compound; system; method; remark; binding energy offset of the hafnium 4f7/2 photoemission peak from the substrate's own peak [eV]
hydroxylated monoclinic HfO2(-111), with 2.3 terminal OH and 2.3 bridging OH per nm²; "surface Hf atom (bonded to 7 O; 1.6 Å below the adsorbate-free surface's top heavy atom) beside intact adsorbed CO, coverage 0.76 per nm²"; PBEsol ΔSCF on r2SCAN+rVV10 geometries; "its lab check passed, but had no case like this; less sure for a transition metal in a compound"; 0.31